r²SCAN+rVV10 predicts that La-substituted rutile TiO2 with interstitial hydrogen (8-f.u. supercell, 1 La_Ti, 1 H_i) (lowest arrangement found, stress-free, space group P1, the ideal rutile cell's axes a ≤ b) (remark: this method missed its lab check; the rutile cell is partly reconstructed; undoped rutile TiO2 comes out much too soft) has a wavenumber of the soft transverse optical phonon polarised along a of 232 cm⁻¹, a soft-mode frequency ω_s in the b direction of 232 cm⁻¹, a soft-mode frequency along the c axis of 118 cm⁻¹, a fraction of the a-axis ionic permittivity due to the soft mode of 0.35, a proportion of the ionic dielectric response along b arising from the soft phonon of 0.44 and a relative weight of the soft mode in the phonon part of the permittivity (E ∥ c) of 0.20.
r²SCAN+rVV10 on rescaled r²SCAN geometries gives N_i in AlRh (space group Pm-3m) (another low site, N next to 2 Al and 4 Rh, 1.49 Å from the nearest ideal Al site) (remark: not checked against measurements) an energy relative to the most stable r2SCAN site (N with 2 Rh and 4 Al neighbors) excluding zero-point energy of 0.04 eV.
HSE06 on r²SCAN+rVV10 geometries gives a parallel bilayer of CdBr2 on InSe in AbbA BcA stacking (sites lettered from the bottom, anions in capitals, strained to a common lattice) (remark: not checked against measurements) a VBM energy at 0.26 of the way from Γ to K, with the vacuum level above the slab set to zero of -6.411 eV, a share of the VBM partial charge density in layer 1 from the bottom of 96 %, a share of the VBM partial charge density in layer 2 from the bottom of 4 %, a CBM at Γ vs. vacuum (top surface) of -4.037 eV, a CBM weight on layer 1 from the bottom of 82 % and a CBM weight on layer 2 from the bottom of 18 %.
r²SCAN+rVV10 gives initially bare Mo(100), after adsorbing 2.5 N per nm² (0.79 nm² cell) (remark: from a provisional projection; r2SCAN+rVV10's magnetism here may be an artefact) a ⟨ICOHP⟩ of N–Mo bonds, added N bound to 5 Mo of -3.30 eV and a mean N-Mo bond order (ICOBI) for added N bonded to 5 Mo of 0.50.
r²SCAN+rVV10 predicts that the reaction H* + H* → H2(g) (recombinative desorption) at neighbouring atoms of two dimers in one row (Ge-H and Ge-H) on otherwise clean Ge(001)-2×1 having one Sb atom as dimer partner of the first atom (2.56 nm² cell) (remark: this method missed its lab check on barriers) has a ΔE‡ of 1.64 eV and an activation energy of the reverse reaction starting from the adsorbed products of 0.38 eV.
transition-state theory on PBE0-D3(BJ) predicts that the gas-phase reaction PH2(NHMe) → PH + MeNH2 (remark: not checked against measurements; the products need a change of spin) has a decadic logarithm of k∞ in s⁻¹ at a temperature of 200 °C of -11.6, a decadic logarithm of k∞ in s⁻¹ at a temperature of 300 °C of -7.3 and a decadic logarithm of k∞ in s⁻¹ at a temperature of 400 °C of -4.2.
optB88-vdW//r²SCAN+rVV10 gives the reaction O-H* + MoCp2H2 → O-MoH2(C5H5)* + CpH (MoCp2H2 = bis(cyclopentadienyl)dihydridomolybdenum) at a full inhibitor layer of (dimethylamino)trimethylsilane (bound by SiMe3(NMe2) + H* → SiC3H9* + C2H7N; 2.7 per nm²), less one molecule per cell, on amorphous Al2O3 with 7.2 OH per nm² (1.11 nm² cell) (remark: not checked against measurements; one patch of a glass that a learned potential made; the slab has a lower form) an energy of the transition state with respect to the separated reactants of 1.06 eV, an activation energy from the adsorbed state of 2.14 eV, a ΔE_TS, inhibited minus uninhibited surface, each at its best site of 0.74 eV, a final-state energy with products adsorbed, relative to reactants at infinite separation of 0.15 eV and a ΔE, separated reactants → separated products of 0.38 eV.
RPBE on rescaled rev-vdW-DF2 geometries predicts that one N atom filling a monovacancy 4.2 Å beneath the Ru(0001) surface (N relaxes off the site) (remark: the same calculation in rev-vdW-DF2 missed its lab check on pure metals) has a ΔE_sub (N from NH3(g) − 3/2 H2(g), Ru to Ru(s)) of 4.33 eV.
hybrid DFT (HSE06) predicts that interstitial H near the interface of amorphous HfO2 on amorphous In3GaZn2O8 (0.1 Å into the amorphous HfO2 from interface 2, bonded to 1 O at charge +1, bonded to 1 Hf + 1 In at charge -1) (remark: one site in one model; one charge is only metastable; this method missed its lab check) has a defect level (+1/0) above E_V of a-In3GaZn2O8 of 5.37 eV, an E_C − E_t (+1/0, a-In3GaZn2O8) of -3.11 eV, a defect level (+1/0) above E_V of a-HfO2 of 5.34 eV and an E_C − E_t (+1/0, a-HfO2) of 0.22 eV.
transition-state theory on r²SCAN+rVV10 gives the reaction [C4H9O3P]H* + HfCl4 → [C4H9O3P]HfCl3* + HCl at a full inhibitor layer of butylphosphonic acid (bound by BuPO3H2 + OH* → PC4H10O3* + H2O; 5.6 per nm²), less one molecule per cell, on native copper oxide modeled as Cu2O(100) with 5.6 bridging OH nm⁻² (1.43 nm² cell, gas at 10 Pa) (remark: not checked against measurements; a chelated product may be lower; from a constrained structure, not a true saddle; the reference layer relaxed to a lower form; with estimated vibrations) a common logarithm of the net per-site reaction rate in s⁻¹ at 150 °C, competition from other reactions ignored of -11.2, a common logarithm of the net per-site reaction rate in s⁻¹ at 250 °C, competition from other reactions ignored of -9.1 and a common logarithm of the net per-site reaction rate in s⁻¹ at 350 °C, competition from other reactions ignored of -7.6.
harmonic transition-state theory on RPBE//rev-vdW-DF2 predicts that the bond scission of adsorbed Nb(CH3)3Cl that gives Nb(CH3)2Cl* and CH3* on the Si-terminated (10-12) surface of NbSi2 (remark: the path may rise further; the barrier may be too low, as DFT didn't follow the whole path; only an estimate, as no saddle converged) has a decadic logarithm of the forward rate coefficient in s⁻¹ at 200 °C of 12.1, a decadic logarithm of the forward rate coefficient in s⁻¹ at 300 °C of 12.2 and a decadic logarithm of the forward rate coefficient in s⁻¹ at 400 °C of 12.2.
HSE06 on r²SCAN geometries predicts that an O atom (bonded to 1 In, 2 Ga and 1 Zn; 3.07 Å from the defect) at an O vacancy holding one H (charge +1; as H on metal; the missing O was bonded to 1 In, 2 Ga and 1 Zn; nearest metals Zn at 2.0 Å, Ga at 2.2 Å, In at 2.3 Å, Zn at 3.3 Å and Ga at 3.4 Å) in InGaZnO4 (amorphous) (remark: such values missed their lab check; a learned potential made the glass; includes a lasting rearrangement of the glass; the sign means little, as η is near 1) has a ¹⁷O quadrupole coupling constant (C_Q) of 2.56 MHz.